First-principles data

compound	theory	ΔHf [eV per atom]
monoclinic Cr₃Te₄	r2SCAN	-0.46